Formula; Space group; System; Functional; Remark; Result
AuCuO4Br2; -; sheet; GGA-PBEsol; -; electron affinity χ 5.49 eV
ordered Cd₀.₅Mg₀.₅; P6̄m2; -; r²SCAN; doubtful; ⟨vF⟩ 11.36 10⁵ m/s
H; Cmce; -; LDA; -; volume per atom 7.1 Å3/atom
cubic AlF₃; -; ε_biax = +1.5% in the (111) plane; GGA-PBEsol; without LO-TO splitting; highest-frequency Γ mode without LO–TO splitting 640 cm-1